DFT results

Q: What does r2SCAN + spin-orbit coupling give for Cs2PtBr3Cl in Amm2?
A: The spin splitting of the valence band is 0.00 meV and the spin-orbit-induced spin splitting in the conduction band is 0.00 meV.

Task: estimate the r²SCAN result for Tb2SnS5 in Pbam.
Answer: mean atoms-in-molecules (AIM) charge on Tb 1.96 e, mean atoms-in-molecules (AIM) charge on Sn 1.70 e and mean atoms-in-molecules (AIM) charge on S -1.13 e

Q: What does r²SCAN give for BiAuO2 in P21/m?
A: The C11 is 128 GPa, the C12 is 48.2 GPa, the C13 is 37.3 GPa, the C22 is 108 GPa, the C23 is 44.0 GPa and the C33 is 75.9 GPa.

Task: estimate the r²SCAN result for CeNiRuGe2 in P4/nmm.
Answer: magnetic moment per atom 0.00 μ_B/atom

Task: estimate the r2SCAN+rVV10 result for Cs2Ni3Te4 in Fmmm.
Answer: formation energy per atom -0.56 eV atom⁻¹

Q: What does r²SCAN give for Ca2Ir2GaGe3 in Cm?
A: The density of states at the Fermi level with spin-orbit coupling is 0.38 per eV per atom.

Q: What does r²SCAN give for SrCoRuP2 in I-4m2?
A: The absorption cross section per unit volume of a small sphere in water from 400 to 700 nm is 19 μm²/μm³ and the absorption cross section per unit volume of a small sphere in water from 700 to 1350 nm is 6.4 μm²/μm³.

Task: estimate the r²SCAN result for YSc2PtAu2In3 in Amm2.
Answer: absorption cross section per unit volume of a small sphere in water from 400 to 700 nm 15 μm²/μm³ and absorption cross section per unit volume of a small sphere in water from 700 to 1350 nm 5.0 μm²/μm³

Q: What does r²SCAN give for La4PtZn3 in P4/mmm?
A: The NN La–Pt separation is 3.16 angstrom and the NN La–Zn separation is 3.22 angstrom.

Task: estimate the r2SCAN+rVV10 result for CsAgCdBr4 in P21/m.
Answer: conduction-band effective mass 0.37 m0

Q: What does r²SCAN give for LiBC2O4F2 in Cmcm?
A: The formation energy per atom is -2.02 eV atom⁻¹.

Q: What does r²SCAN give for Hf2ZrPd9 in P4/mmm?
A: The NN Hf–Pd separation is 2.81 angstrom, the nearest-neighbour spacing d(Pd–Pd) is 2.81 angstrom and the NN Zr–Pd separation is 2.82 angstrom.

Q: What does r2SCAN+rVV10 give for NiAuGa2Te4 in I-4?
A: The NN Ni–Te separation is 2.50 angstrom, the NN Ga–Te separation is 2.65 angstrom and the NN Au–Te separation is 2.71 angstrom.

Task: estimate the r2SCAN+rVV10 result for Tl3BiSe4 in R-3m.
Answer: Se 4p orbital occupancy per atom 4.5 and selenium 4p band centre (filled states only, Fermi level at zero) -2.76 eV

Task: estimate the r2SCAN+U result for CrZrNbO6 in P42nm.
Answer: Pugh's ratio B/G 2.13, longitudinal sound velocity 8.18 km s⁻¹, transverse elastic wave velocity vt 4.39 km s⁻¹, Debye-averaged speed of sound 4.91 km s⁻¹, θD 647 K and theoretical minimum κL 1.9 W/(m·K)

Task: estimate the r²SCAN result for NiSiTe in Pca21.
Answer: shear modulus of elasticity 65.0 GPa, Young's modulus E 162 GPa, transverse contraction ratio 0.24, density ρ 6.72 g/cc, bulk modulus of elasticity 105 GPa and A^U 0.54

Task: estimate the r²SCAN result for Cu2HfSeS2 in C2/m.
Answer: Cu 3d orbital occupancy per atom 9.7, occupied Cu 3d band center relative to the valence band maximum -2.62 eV, Hf 5d orbital occupancy per atom 2.8, Se 4p orbital occupancy per atom 4.7, occupied Se 4p band center relative to the valence band maximum -3.23 eV and S 3p orbital occupancy per atom 4.7

Q: What does r²SCAN give for Ca3Pd4Sb4 in Immm?
A: The absorption cross section per unit volume of a small sphere in water from 400 to 700 nm is 14 μm²/μm³ and the absorption cross section per unit volume of a small sphere in water from 700 to 1350 nm is 10 μm²/μm³.

Task: estimate the r2SCAN+rVV10 result for Bi2S2BrCl in Pmm2.
Answer: absolute value of the nuclear quadrupole coupling constant of chlorine 17.0 MHz and highest NQR transition frequency for Cl 8.58 MHz

Task: estimate the r2SCAN+rVV10 result for C22H24Er2O16 in P-1.
Answer: Pugh's ratio B/G 3.10, longitudinal sound velocity 4.46 km s⁻¹, transverse elastic wave velocity vt 2.12 km s⁻¹, Debye-averaged speed of sound 2.38 km s⁻¹, θD 335 K and theoretical minimum κL 1.1 W/(m·K)

Task: estimate the r²SCAN result for Y4Ga2O in I4/mmm.
Answer: interband contribution to ε2 at 3 eV 8.3 and interband contribution to ε2 at 5 eV 6.4

Q: What does r2SCAN+rVV10 give for La4BiTe3 in Cmmm?
A: The bare conduction-electron plasma energy Ep is 4.06 eV, the lowest plasmon energy is 10.42 eV, the solar absorptance αs (opaque) is 59 %, the luminous transmittance of a 10 nm thick film is 61 %, the spectral width of the hyperbolic regime is 0.00 eV and the average interband ε₂ between 800 and 2500 nm is 2.1.

Q: What does r²SCAN give for Pd7GaP2 in I4/mmm?
A: The mean atoms-in-molecules (AIM) charge on Pd is -0.10 e, the mean atoms-in-molecules (AIM) charge on Ga is 0.66 e and the mean atoms-in-molecules (AIM) charge on P is 0.02 e.

Q: What does r²SCAN give for LaPdSi2 in Cmcm?
A: The plasma frequency ωp is 4.36 eV, the vF,rms is 6.23 ×10⁵ m/s, the ρ0 × λ is 17.4 ×10⁻¹⁶ Ω m², the lowest free-carrier plasma energy is 3.36 eV, the Drude plasma energy (maximum over directions) is 4.87 eV and the ρ × λ (best axis) is 14.4 ×10⁻¹⁶ Ω m².